Calculated properties

## Co2Pd3Ni (11-20) surface in P3m1, slab thickness = 3.9 Å
DFT-r2SCAN results
surface energy per unit area: 1.9 J/m^2

## GaAlSSe2 in Cc, (010) surface, 11.5 Å film
DFT-PBEsol results
surface energy per unit area: 0.4 J/m^2

## Mn in Pm-3n, (110) surface, 8.5 Å film
SOGGA results
remark: doubtful: it includes the strain energy of another functional's geometry
surface energy per unit area: 3.8 J/m^2

## Au3CuGa2 in Pmmn, (010) surface, 10.7 Å film
AM05 results
remark: doubtful: it includes the strain energy of another functional's geometry
surface energy per unit area: 1.1 J/m^2